DFT results

W2Zr2C3 (space group R3m), neutral C interstitial, 28-atom simulation cell, with respect to the elemental phases | r²SCAN+SOC (remark: doubtful: it includes the strain energy of another functional's geometry) | ΔEf: 0.32 eV
CuAgCo (space group P3m1), Ru atom occupying a Co lattice site, 1/9 substitution | PBEsol (remark: not the ground state) | DOS near EF (about ±0.4 eV): 0.860 states/eV per atom | spin polarisation in the vicinity of the Fermi level: -55.07 % | cell spin magnetic moment: 14.32 Bohr magnetons | maximum site-projected spin moment: 1.738 Bohr magnetons